- NbSr2N3 (space group Cmc21): PBE E_form -1.08 eV per atom